{"formula": "4H-SiC", "sg": "No. 186", "case": "vacancy-oxygen pair (VSi–OC), 4H polytype, charge +1, spin 3/2, on the hexagonal site of C and the quasi-cubic site of Si, about Cs symmetry, nucleus: C with 4 Si at 1.88 to 1.90 Å, 2.9 Å from the atom with the most spin, mean of 3 alike", "xc": "DD-PBE0 on HSE06 geometries", "remark": "a state with opposed spins is lower; not HSE06's ground state", "isotropic ¹³C hyperfine coupling constant [MHz]": 6.79, "dipolar part of the ¹³C hyperfine interaction, (A∥ − A_iso)/2 [MHz]": 1.79, "N↑ − N↓ in the atom's Voronoi cell [electrons]": 0.048}
{"formula": "C", "sg": "Fd-3m", "case": "B on C's site next to a vacancy of C, charge -1, spin 1, about C3v symmetry, nucleus: C with 4 C at 1.54 to 1.55 Å, 2.45 Å from the atom with the most spin, mean of 6 alike", "xc": "PBEsol on HSE06 geometries", "isotropic ¹³C hyperfine coupling constant [MHz]": 13.2, "dipolar part of the ¹³C hyperfine interaction, (A∥ − A_iso)/2 [MHz]": 1.98, "N↑ − N↓ in the atom's Voronoi cell [electrons]": 0.031}